| formula | space group | method | result |
|---|---|---|---|
| BaRuSbO6 | P312 | DFT (r2SCAN) | distance to the next valence band of its spin 0.07 eV |
| CdPdH2F8 | C2/m | r2SCAN+rVV10 | calculated band gap 2.35 eV |